* orthorhombic NaCuSn2 in Cmcm, #63: r2SCAN bulk modulus 38 GPa
* tetragonal TiNb4C4 in I4/m, #87: r2SCAN bulk modulus 233 GPa
* ScGe3Te6 in P21/m: r2SCAN+rVV10 bulk modulus 25 GPa
* orthorhombic SrGa2As2O7 in Pnma, #62: r2SCAN bulk modulus 52 GPa
* thortveitite-type cadmium pyroarsenate: r2SCAN bulk modulus 105 GPa
* monoclinic LaBi3Te6 in P21/m, #11: r2SCAN+rVV10 bulk modulus 33 GPa
* triclinic LaIrO5 in P-1, #2: r2SCAN bulk modulus 68 GPa
* rhombohedral VSiO3 in R-3, #148: r2SCAN+U bulk modulus 228 GPa
* orthorhombic CaYZn10 in Pmmm, #47: r2SCAN bulk modulus 82 GPa
* Cd2TeS in I-42d: r2SCAN+rVV10 bulk modulus 52 GPa
* trigonal Lu3Sb2S in P-3m1, #164: r2SCAN bulk modulus 76 GPa
* tetragonal ZnMnGa4Se8 in P-4, #81: r2SCAN+rVV10 bulk modulus 45 GPa